Calculated properties

Compound & Symmetry & System & Theory & Remark & Conduction-band effective mass [mₑ] \\
\hline
AlIn2GaAs4 & P-42m, No. 111 & uniaxial strain ε = +0.8% along [001] & rSCAN & - & 0.05 \\
SiS2-type BeCl2 & - & -1% isotropic strain within the (100) plane & r2SCAN+D3(BJ) & - & 0.61 \\
ordered W0.5Mo0.5Te2 & - & isolated sheet, both in-plane lattice constants changed by -1.2% & revTPSS & doubtful & 0.52 \\
ordered CdS0.75Se0.25 & Pm, No. 6 & - & DFT-LDA & - & 0.08 \\
BaMg2P2 & P-3m1 & - & GGA-PBEsol & - & 0.38 \\
Pb3ZnS4 & R-3m & - & GGA-PBE & - & 0.27 \\
CdMg4S5 & R3m & - & r²SCAN & - & 0.28 \\
Sc2GaAlO6 & R3, No. 146 & - & PBEsol+U & - & 0.59 \\